First-principles data

Mg2Cd3SeS4 (Cm) by WC (remark: doubtful: it includes the strain energy of another functional's geometry) → energy of mixing from Mg2Cd3Se5 and Mg2Cd3S5 in the Cm structure 10.82 meV/atom